Computed values

formula; system; functional; remark; result
a-Al2O3 (7.2 OH/nm²); "reaction [C11H19O2]* + Mo(CO)6 → [C11H19O2]Mo(CO)5* + CO at a full inhibitor layer of 2,2,6,6-tetramethyl-3,5-heptanedione (enol) (bound by Hthd + OH* → C11H19O2* + H2O; 1.8 per nm²), 1.11 nm² supercell, gas pressure 10 Pa"; transition-state theory on rev-vdW-DF2//r2SCAN+rVV10; "not checked against measurements; one patch of a glass that a learned potential made; the slab has a lower form; with estimated vibrations"; "log10 of net reaction events per site per second at 150 °C, disregarding competing reactions -20.8; log10 of net reaction events per site per second at 250 °C, disregarding competing reactions -16.9; log10 of net reaction events per site per second at 350 °C, disregarding competing reactions -14.2"
hydroxylated monoclinic ZrO2(-111), with 4.5 bridging OH per nm²; "reaction [C6H6N]* + Ru(tmm)(CO)3 → [C6H6N]Ru(tmm)(CO)2* + CO (Ru(tmm)(CO)3 = tricarbonyl(trimethylenemethane)ruthenium) at a full inhibitor layer of aniline (bound by aniline + OH* → C6H6N* + H2O; 2.3 per nm²), less one molecule per cell,, 1.33 nm² cell, gas at 10 Pa"; transition-state theory on optB88-vdW//r2SCAN+rVV10; "not checked against measurements; an unconfirmed saddle; the separated products may be too high; with estimated vibrations"; "log10 of net reaction events per site per second at 150 °C, disregarding competing reactions -11.0; log10 of net reaction events per site per second at 250 °C, disregarding competing reactions -8.6; log10 of net reaction events per site per second at 350 °C, disregarding competing reactions -7.2"
Si(100)-(2×1) with one Si–OH and one Si–H per dimer and all Si–OH sites along the same edge of the row; "reaction O-[C3H9Si]* + MoO2Cl2 → O-MoOCl2(O[C3H9Si])* at a full inhibitor layer of (dimethylamino)trimethylsilane (bound by SiMe3(NMe2) + H* → SiC3H9* + C2H7N; 3.4 per nm²), 1.18 nm² supercell, gas pressure 10 Pa"; transition-state theory on optB88-vdW//r2SCAN+rVV10; "not checked against measurements; the product can fall back, so it assumes a further step that takes 1 s; with estimated vibrations"; "log10 of net reaction events per site per second at 250 °C, disregarding competing reactions -19.5; log10 of net reaction events per site per second at 400 °C, disregarding competing reactions -17.3; log10 of net reaction events per site per second at 550 °C, disregarding competing reactions -16.8"
bare Ru(0001) slab; "reaction Ta(NMe2)5 → C10H29N5Ta* + H* (by C-H scission; Ta(NMe2)5 = pentakis(dimethylamido)tantalum) at a full inhibitor layer of (dimethylamino)trimethylsilane (bound by SiMe3(NMe2) → SiC5H14N* + ½ H2; 1.9 per nm²), less one molecule per cell,, 1.57 nm² supercell, gas pressure 10 Pa"; transition-state theory on optB88-vdW//r2SCAN+rVV10; "not checked against measurements; assumes that the H is carried off; with estimated vibrations"; "log10 of net reaction events per site per second at 150 °C, disregarding competing reactions 3.5; log10 of net reaction events per site per second at 250 °C, disregarding competing reactions 3.0; log10 of net reaction events per site per second at 350 °C, disregarding competing reactions 1.6"